First-principles data

LDA gives trigonal Ti$_{4}$Si$_{2}$CN (P$\bar{3}$m1) an average DOS within approximately ±0.2 eV of the Fermi level of 0.388 states/eV per atom. TASK gives InPS2Se2 (P1) an effective mass of electrons of 1.16 m0.